First-principles data

Task: estimate the r2SCAN+D4 result for Sb4Te7 (space group No. 166).
Answer: net magnetic moment μ 0.00 μB/atom

Task: estimate the r2SCAN+rVV10 result for Al3YI12 (space group No. 161).
Answer: net magnetic moment μ 0.00 μB/atom